First-principles data

Compound; Case; Functional; Remark; Result
β-Si3N4(0001) terminated with 6.0 NH2 and 6.0 NH groups per nm²; reaction N-H* + Zr(NEtMe)4 → N-Zr(NEtMe)3* + HNEtMe (first ligand exchange), in-plane supercell area 1.50 nm²; r²SCAN+rVV10; -; "R(H-N) in the transition-state geometry, new bond 1.28 angstrom; R(Zr-N) in the transition-state geometry, new bond 2.42 angstrom; transition-state interatomic distance of the N–H bond broken in the reaction 1.34 angstrom; transition-state interatomic distance of the Zr–N bond broken in the reaction 2.25 angstrom; lower bound on the TS imaginary frequency 1232 cm⁻¹"
hydroxylated α-cristobalite SiO2(101) with 4.9 single silanols per nm²; reaction O-H* + SiH3(NiPr2) → O-SiH3* + HNiPr2 (first ligand exchange), in-plane supercell area 1.63 nm²; r²SCAN+rVV10; -; "R(H-N) in the transition-state geometry, new bond 1.05 angstrom; R(Si-O) in the transition-state geometry, new bond 2.42 angstrom; transition-state interatomic distance of the O–H bond broken in the reaction 1.73 angstrom; transition-state interatomic distance of the Si–N bond broken in the reaction 1.87 angstrom; lower bound on the TS imaginary frequency 105 cm⁻¹"
Cu2O(100) with 5.6 bridging OH/nm² (model of native copper oxide); reaction O-H* + HfCp(NMe2)3 → O-Hf(C5H5)(NMe2)2* + HNMe2 (HfCp(NMe2)3 = (cyclopentadienyl)tris(dimethylamido)hafnium), in-plane cell area 1.43 nm²; r²SCAN+rVV10; -; "H–N separation at the saddle point for the bond that forms 1.41 angstrom; Hf–O separation at the saddle point for the bond that forms 2.67 angstrom; O–H separation at the saddle point for the bond that breaks 1.11 angstrom; Hf–N separation at the saddle point for the bond that breaks 2.20 angstrom; lower bound on the imaginary frequency of the transition state 207 cm⁻¹; zero-point vibrational energy (ZPVE) correction to the transition-state energy vs separated reactants -0.03 eV"
AlN(10-10) with Al-NH2 and N-H surface groups, one on each top Al and N atom; reaction N-H* + Sn(NMe2)4 → N-Sn(NMe2)3* + HNMe2 (first ligand exchange), in-plane supercell area 0.93 nm²; r²SCAN+rVV10; crowded by its periodic images; "R(H-N) in the transition-state geometry, new bond 1.42 angstrom; R(Sn-N) in the transition-state geometry, new bond 2.25 angstrom; transition-state interatomic distance of the N–H bond broken in the reaction 1.28 angstrom; transition-state interatomic distance of the Sn–N bond broken in the reaction 2.27 angstrom; lower bound on the TS imaginary frequency 1131 cm⁻¹"
amorphous Si2N2O with 1.7 NH2, 3.4 OH and 3.4 NH per nm²; reaction N-H* + HfCp(NMe2)3 → N-Hf(C5H5)(NMe2)2* + HNMe2 (HfCp(NMe2)3 = (cyclopentadienyl)tris(dimethylamido)hafnium), 1.18 nm² cell; r²SCAN+rVV10; "one patch of a glass that a learned potential made; the slab has a lower form"; "H–N separation at the saddle point for the bond that forms 1.39 angstrom; Hf–N separation at the saddle point for the bond that forms 2.51 angstrom; N–H separation at the saddle point for the bond that breaks 1.23 angstrom; lower bound on the imaginary frequency of the transition state 966 cm⁻¹"
clean TiN(100); "reaction BuNH2 → C4H10N* + H* (by C-H scission, with the H going to the surface's N; BuNH2 = butylamine), in-plane cell area 1.16 nm²"; r²SCAN+rVV10; -; "H–N separation at the saddle point for the bond that forms 1.20 angstrom; C–H separation at the saddle point for the bond that breaks 1.56 angstrom; lower bound on the imaginary frequency of the transition state 871 cm⁻¹"
amorphous HfO2 with 6.7 OH/nm²; "reaction C4H4N* + H* → pyrrole at a full inhibitor layer of pyrrole (bound by pyrrole + OH* → C4H4N* + H2O; 3.3 per nm²), in-plane cell area 1.19 nm²"; r²SCAN+rVV10; one patch of a glass that a learned potential made; "H–N separation at the saddle point for the bond that forms 1.26 angstrom; O–H separation at the saddle point for the bond that breaks 1.24 angstrom; N–Hf separation at the saddle point for the bond that breaks 2.38 angstrom; lower bound on the imaginary frequency of the transition state 851 cm⁻¹; zero-point vibrational energy correction to the reaction barrier -0.12 eV"
Si(100)-(2×1), with one H on each dimer atom; reaction Si-H* + Hf(NEtMe)4 → Si-Hf(NEtMe)3* + HNEtMe (Hf(NEtMe)4 = tetrakis(ethylmethylamido)hafnium), 1.18 nm² cell; r²SCAN+rVV10; crowded by its periodic images; "H–N separation at the saddle point for the bond that forms 1.33 angstrom; Hf–Si separation at the saddle point for the bond that forms 4.51 angstrom; Si–H separation at the saddle point for the bond that breaks 1.82 angstrom; Hf–N separation at the saddle point for the bond that breaks 2.18 angstrom; lower bound on the imaginary frequency of the transition state 941 cm⁻¹; zero-point vibrational energy (ZPVE) correction to the transition-state energy vs separated reactants 0.01 eV"
hydroxylated monoclinic ZrO2(001), with 7.5 bridging OH per nm²; reaction O-H* + HfCp(NMe2)3 → O-Hf(C5H5)(NMe2)2* + HNMe2 (first ligand exchange), A_cell = 1.07 nm²; r²SCAN+rVV10; crowded by its periodic images; "saddle-point distance R(H···N) of the bond formed in the reaction 1.47 angstrom; saddle-point distance R(Hf···O) of the bond formed in the reaction 2.36 angstrom; saddle-point distance R(O···H) of the bond broken in the reaction 1.11 angstrom; saddle-point distance R(Hf···N) of the bond broken in the reaction 2.19 angstrom; TS imaginary frequency (lower bound) 245 cm⁻¹"
O-precovered Mo(110) (0.5 ML, 3-fold hollows, 2×1 overlayer); reaction NH3 → NH2* + H* (dissociative adsorption), in-plane supercell area 1.12 nm²; r²SCAN+rVV10; -; "transition-state interatomic distance of the H–N bond broken in the reaction 1.45 angstrom; lower bound on the TS imaginary frequency 1104 cm⁻¹"
hydroxylated rutile SnO2(110), with 4.7 terminal OH and 4.7 bridging OH per nm²; reaction O-H* + SiMe3(NMe2) → O-SiMe3* + HNMe2 (SiMe3(NMe2) = (dimethylamino)trimethylsilane), 1.29 nm² cell; r²SCAN+rVV10; sensitive to the slab's thickness; "H–N separation at the saddle point for the bond that forms 1.02 angstrom; Si–O separation at the saddle point for the bond that forms 1.82 angstrom; O–H separation at the saddle point for the bond that breaks 1.86 angstrom; Si–N separation at the saddle point for the bond that breaks 2.40 angstrom; lower bound on the imaginary frequency of the transition state 113 cm⁻¹; zero-point vibrational energy (ZPVE) correction to the transition-state energy vs separated reactants 0.14 eV"
otherwise H-covered GaN(0001)-2×2 with N adatoms; reaction NH2* + H* → NH3(g) (recombinative desorption) at an adatom and the nearest rest atom (N-H and Ga-NH2), 1.05 nm² cell; r²SCAN+rVV10; -; "R(H-N) in the transition-state geometry, new bond 1.27 angstrom; transition-state interatomic distance of the N–H bond broken in the reaction 1.44 angstrom; transition-state interatomic distance of the Ga–N bond broken in the reaction 2.06 angstrom; lower bound on the TS imaginary frequency 1250 cm⁻¹"
bare Cu(111) surface; "reaction C4H10N* + H2 → BuNH2 + H* at a full inhibitor layer of butylamine (bound by BuNH2 → C4H10N* + ½ H2; 6.1 per nm²), in-plane cell area 1.48 nm²"; r²SCAN+rVV10; "an unconfirmed saddle; the saddle may be that of another motion"; "H–N separation at the saddle point for the bond that forms 2.34 angstrom; H-H distance at the transition state, for a bond that the reaction breaks 0.76 angstrom; shorter of the two scissile nitrogen–copper bond distances at the transition state 1.89 angstrom; longer of the two scissile N–Cu bond lengths in the TS geometry 2.77 angstrom; lower bound on the imaginary frequency of the transition state 98 cm⁻¹"
Si0.5Ge0.5(100), with OH on each dimer's Si and H on its Ge, on alternate sides of the row; reaction O-H* + SiMe3(NMe2) → O-SiMe3* + HNMe2 (first ligand exchange), in-plane supercell area 1.22 nm²; r²SCAN+rVV10; one random arrangement of the alloy; "R(H-N) in the transition-state geometry, new bond 1.04 angstrom; R(Si-O) in the transition-state geometry, new bond 2.31 angstrom; transition-state interatomic distance of the O–H bond broken in the reaction 1.69 angstrom; transition-state interatomic distance of the Si–N bond broken in the reaction 1.90 angstrom; lower bound on the TS imaginary frequency 98 cm⁻¹"